Calculated properties

[r2SCAN] underdense amorphous InGaZnO4 of density 5.53 g/cm³, O atom (bonded to 2 Ga and 1 Zn; 3.36 Å from the defect) at interstitial H (charge -1; as H on metal; nearest metals Ga at 1.7 Å, Ga at 2.0 Å, Zn at 2.9 Å, Ga at 2.9 Å and Ga at 3.4 Å) (remark: not checked against measurements; a learned potential made the glass; usually not the lowest form at this charge; includes a lasting rearrangement of the glass; without the cell's charged background, about 0.2 eV higher per unit of positive charge; with the core hole its sign may differ): O 1s binding energy shift without final-state effects, relative to the O average in the defect-free film = 0.34 eV, initial-state contribution to the O 1s binding energy shift, referenced to the same atom with no defect present = -0.07 eV
[HSE06] alpha-quartz silica (P3_221), C incorporated on the O sublattice, net spin 1 μB at charge +1 and 2 μB at charge 0, in a metastable form at charge 0 (remark: one charge is never the lowest (negative U); one vibration describes it poorly; such values missed their lab check): mean number of phonons emitted (Huang–Rhys factor) on relaxing in charge state +1 from the charge 0 geometry = 91, effective phonon frequency ħΩ for charge state +1 in the +1/0 configuration coordinate diagram = 24 meV, effective phonon frequency ħΩ for charge state 0 in the +1/0 configuration coordinate diagram = 16 meV, luminescence band width at 0 K for capture of a hole by the defect with charge 0 = 0.53 eV